Calculated properties

compound	symmetry	method	real part of the complex refractive index at 589 nm with excitonic effects
Zn2ScAl3O8	R-3m	HSE06+BSE	1.883
Mg2ZnS3	No. 9	HSE06+BSE	2.325